DFT results

Q: What does HSE give for Ga2CuLiSe2S2 (C2)?
A: The minimum optical phonon frequency ω_min at the Γ point (imaginary modes negative) is 74.76 cm⁻¹.

Q: What does PET-MAD-S 1.6 (machine-learned potential) give for VPd2 (Immm) (-2.4% uniaxial strain along [001])?
A: The minimum optical phonon frequency ω_min at the Γ point (imaginary modes negative) is 134.9 cm⁻¹.

Q: What does GGA-PBEsol give for BaCa2MgSi2O8 (P-3)?
A: The minimum optical phonon frequency ω_min at the Γ point (imaginary modes negative) is 76.85 cm⁻¹.

Q: What does GGA-PBEsol give for Zr6CSb (R-3)?
A: The minimum optical phonon frequency ω_min at the Γ point (imaginary modes negative) is 64.45 cm⁻¹, the ab-plane electron-phonon resistivity at 300 K is 100.6 μΩ-cm, the c-axis electron-phonon resistivity at 300 K is 95.53 μΩ-cm, the electron-phonon mass enhancement parameter λ is 0.475 and the electron MFP at 300 K is 2.775 nm.

Q: What does PET-MAD-S 1.6 (machine-learned potential) give for Cs3RbLi2P2 (Pm)?
A: The minimum optical phonon frequency ω_min at the Γ point (imaginary modes negative) is 40.55 cm⁻¹.

Q: What does PET-OMAD-S (machine-learned potential) give for Al2B3N4As (Imm2)?
A: The minimum optical phonon frequency ω_min at the Γ point (imaginary modes negative) is 161.8 cm⁻¹.

Task: estimate the LDA result for PdKO6Br (P312).
Answer: minimum optical phonon frequency ω_min at the Γ point (imaginary modes negative) 117.8 cm⁻¹, ε∞ (isotropic average) 5.135 and polarization-averaged long-wavelength refractive index 2.266

Task: estimate the GGA-PBEsol result for GaNiP (F-43m).
Answer: minimum optical phonon frequency ω_min at the Γ point (imaginary modes negative) 219.3 cm⁻¹, electron-phonon mass enhancement parameter λ 0.405 and electron MFP at 300 K 6.791 nm

Task: estimate the GGA-PBEsol result for IrBaAs2 (R-3m).
Answer: minimum optical phonon frequency ω_min at the Γ point (imaginary modes negative) 93.78 cm⁻¹, ab-plane electron-phonon resistivity at 300 K 25.36 μΩ-cm, c-axis electron-phonon resistivity at 300 K 62.98 μΩ-cm, electron-phonon mass enhancement parameter λ 0.494 and electron MFP at 300 K 5.833 nm

Task: estimate the GGA-PBEsol result for Hg3BeSe2Te2 (Pmm2).
Answer: minimum optical phonon frequency ω_min at the Γ point (imaginary modes negative) 11.65 cm⁻¹

Task: estimate the r²SCAN result for ordered In0.25Ga0.75Sb (P-43m).
Answer: minimum optical phonon frequency ω_min at the Γ point (imaginary modes negative) 33.52 cm⁻¹, κl,avg (300 K) 18.52 W/(m·K) and average lattice thermal conductivity of the isotopically pure crystal at 300 K 18.77 W/(m·K)

Q: What does PET-OMat-S (machine-learned potential) give for ordered Hg0.4Zn0.6S0.4Se0.6 (R3m) (on the lattice of Cd2Zn3S2Se3)?
A: The minimum optical phonon frequency ω_min at the Γ point (imaginary modes negative) is 21.86 cm⁻¹.